DFT results

PBE gives In2GaAl4P7 (Imm2) a hole effective mass (harmonic mean over directions) of 0.374 m₀. When SnO2 (phase not stated) is measured, the band gap is 3.5 eV (approximate value, undoped n-type). r²SCANh predicts that SnO2 (P3121) has a calculated band-gap energy of 3.10 eV. B3PW91 predicts that Al2 S1 Se2 (P3m1) (at 3 GPa) has a calculated band-gap energy of 1.31 eV. r²SCAN predicts that ScYO3 (R32) has a cell volume per atom of 13.1 A^3/atom.